Compound  Case  Method  Remark  Result
HfF4(100) with a single extra HfF4 formula unit  reaction HfI3* + F* + SiI4(g) → HfI4* + SiFI3(g) at the added Hf atom (originally bonded to 6 F), surface area of 1.52 nm² per cell  r2SCAN+rVV10  not checked against measurements  reaction energy of the ligand's uptake 0.24 eV
interstitial H in amorphous In-Al-Zn oxide (In:Al:Zn = 3:1:2)  154-atom sample no. 4  HISS  a learned potential made the glass; not checked against measurements  thermodynamic transition level (+1/-1) below EC (most favorable site per charge state, only hydride configurations at q = -1) -0.68 eV; (+1/-1) charge transition level below the conduction band minimum, between the most stable site of each charge state -0.21 eV